{"compound": "Al3PAs2", "space_group": "I-4m2", "system": "+2.25% uniaxial strain along [100]", "method": "GW (G0W0 from PBE)", "computed smallest valence-to-conduction band gap at the same k-point [eV]": 2.337}
{"compound": "Li2NbBiO6 (lithium niobium bismuth oxide)", "space_group": "R-3", "system": "biaxially strained by +0.75% in the (0001) plane", "method": "SCAN", "computed smallest valence-to-conduction band gap at the same k-point [eV]": 1.789}
{"compound": "ordered MoS1.75Se0.25", "space_group": "P3m1", "system": "P = 2 GPa", "method": "GFN1-xTB (tight binding)", "remark": "doubtful: it relaxed to a cell whose proportions differ from the given one's by over 8%", "computed smallest valence-to-conduction band gap at the same k-point [eV]": 0.860}
{"compound": "ordered GeTe0.5Se0.5", "space_group": "Pmc2_1", "system": "-2.4% axial strain in the [100] direction", "method": "B3PW91", "computed smallest valence-to-conduction band gap at the same k-point [eV]": 1.452}
{"compound": "Cu2ZnSnS4 (CZTS)", "space_group": "I-42m", "system": "-0.8% axial strain in the [001] direction", "method": "r2SCAN meta-GGA", "computed smallest valence-to-conduction band gap at the same k-point [eV]": 0.369}
{"compound": "TaNb2VO10 (tantalum niobium vanadium oxide)", "space_group": "Pm", "method": "HSE06 hybrid DFT", "computed smallest valence-to-conduction band gap at the same k-point [eV]": 3.266}
{"compound": "MgCdZnO3 (magnesium cadmium zinc oxide)", "space_group": "Cm", "system": "biaxially strained by +3% in the (001) plane", "method": "HSE06@PBE", "computed smallest valence-to-conduction band gap at the same k-point [eV]": 2.235}
{"compound": "RbPbBr2I", "space_group": "P4/mmm", "method": "GW (G0W0 from PBE)", "computed smallest valence-to-conduction band gap at the same k-point [eV]": 2.318}
{"compound": "HfZr3O8", "space_group": "P-4m2", "system": "+2.4% uniaxial strain along [001]", "method": "HSE06@PBE", "computed smallest valence-to-conduction band gap at the same k-point [eV]": 6.213}
{"compound": "LaYAl2O6", "space_group": "P4/mmm", "method": "DFT (PBE)", "computed smallest valence-to-conduction band gap at the same k-point [eV]": 3.585}
{"compound": "Al7P4As2Sb", "space_group": "P1", "system": "on the lattice of Ga7P4As2Sb", "method": "DFT (PBE)", "computed smallest valence-to-conduction band gap at the same k-point [eV]": 0.677}
{"compound": "Al2GeO5", "space_group": "Pnma", "method": "DFT (PBEsol)", "computed smallest valence-to-conduction band gap at the same k-point [eV]": 3.793}